DFT results

Q: What does r2SCAN meta-GGA give for monoclinic Sr2Ir2Ga2B (C2/m)?
A: The elastic constant (C11) is 68.0 GPa, the elastic constant (C12) is 45.5 GPa, the elastic constant (C13) is 32.6 GPa, the elastic constant (C22) is 137 GPa, the elastic constant (C23) is 19.9 GPa and the elastic constant (C33) is 113 GPa.

Task: estimate the r2SCAN meta-GGA result for cubic AgZn4Sn (F-43m).
Answer: formation energy 0.11 eV/atom

Q: What does r2SCAN meta-GGA give for LaScNi2Al4 (Amm2) (remark: metallic, and in good metals electrons carry most of the heat)?
A: The electronic thermal conductivity by Wiedemann Franz at 300 K is 11 W/(m K), the bulk over shear modulus is 1.87, the longitudinal sound speed is 5.48 km/s, the transverse sound speed is 3.06 km/s, the mean sound speed is 3.41 km/s, the Debye temperature is 389 K and the minimum lattice thermal conductivity is 0.95 W/(m K).

Q: What does r2SCAN meta-GGA give for CaMnIrSi2 (I-4m2)?
A: The interband ε2 (0.5 eV) is 18, the interband ε2 (0.75 eV) is 32, the interband ε2 (1 eV) is 25, the interband ε2 (1.25 eV) is 19, the interband ε2 (1.5 eV) is 19 and the interband ε2 (2 eV) is 19.